First-principles data

Formula  Space group  Functional  Longest distance from Sc to its first shell of neighbours [Å]
Sc2Te3  Fddd  DFT-HSE06  2.954